CsLiTlBi in R3m, (11-20) surface, 9.8 Å film
functional: r2SCAN
ionization energy: 3.2 eV

CoPS (cobalt phosphosulphide) in P2₁/c, (010)-oriented surface, 13.4 Å film
functional: r²SCAN+rVV10
ionization energy: 5.2 eV

TeO₃ (tellurium(VI) oxide), 2D form
functional: HSE06
ionization energy: 10.6 eV

ZnCN2 in I-42d, (110) surface, 12.4 Å film
functional: HISS
ionization energy: 7.4 eV

InGaAl₂O₆(001) slab in C2/c, 10.4 Å film
functional: LDA
ionization energy: 7.2 eV

double perovskite Ca₂CoTeO₆(010) slab, 5.6 Å film
functional: r²SCAN+rVV10
ionization energy: 5.6 eV

CuGaOS(001) slab in P2₁/c, 5.9 Å film
functional: LDA
ionization energy: 5.9 eV

KZnSb(112̄0) slab in P6̄m2, 9.0 Å film
functional: HSEsol
ionization energy: 3.9 eV

BaTiS₄(001) slab in C2/c, 11.1 Å film
functional: PBEsol
ionization energy: 5.2 eV

LiBeAs(112̄0) slab in P6₃mc, 7.7 Å film
functional: HSE06
ionization energy: 4.3 eV

Cs₂PdTeO₆(112̄0) slab in P3̄m1, 9.6 Å film
functional: HSE12s
ionization energy: 7.5 eV

LuH₂O₂Cl(010) slab in P2₁/m, 6.9 Å film
functional: r²SCAN+D3(BJ)+SOC
ionization energy: 7.5 eV

MgSnO₂ in Pmm2, 2D form, 1 layer
functional: r²SCAN+rVV10
remark: doubtful
ionization energy: 4.7 eV

Cd2Zn3SSe4 in C2, (100) surface, 18.2 Å film
functional: HISS
ionization energy: 6.4 eV

CsGaSe₂(100) slab in C2/c, 10.5 Å film
functional: PBEsol
ionization energy: 4.8 eV

double perovskite Sr₂InReO₆(010) slab, 8.6 Å film
functional: BLYP
ionization energy: 3.3 eV